formula	space group	functional	reflectance (450 nm) [%]	reflectance (550 nm) [%]	reflectance (633 nm) [%]	reflectance (650 nm) [%]
Ta2Ga2Al	C2/c, No. 15	DFT (r2SCAN)	45	50	50	50
La2Rh2GeSi	P4mm	DFT (r2SCAN)	50	46	45	45
CaCu9In2	R-3m	DFT (r2SCAN)	61	67	71	72
La8Ge3PTe4	R-3m, No. 166	r²SCAN+rVV10	34	31	29	30